Simulation summary

Formula; Symmetry; Case; Method; Result
monoclinic Zn₂Sb₂O₇; C2/c; -; DFT-PBEsol; "softest optical mode frequency at q = 0 (negative if unstable) 38.25 1/cm; relative permittivity ε_r (electronic contribution, averaged over directions) 4.080; n_avg (long-wavelength limit, mean over directions) 2.020"
orthorhombic ordered Ga₀.₈Al₀.₂Sb; Imm2; +2.25% [001]/[010] shear strain; DFT (r2SCAN); softest optical mode frequency at q = 0 (negative if unstable) 49.95 1/cm
tetragonal La₃ZnSn₂; P4/mmm; -; DFT-PBEsol; softest optical mode frequency at q = 0 (negative if unstable) 51.01 1/cm
orthorhombic ordered Hg₀.₇₅Zn₀.₂₅Te; Amm2; -; DFT (LDA); softest optical mode frequency at q = 0 (negative if unstable) 16.34 1/cm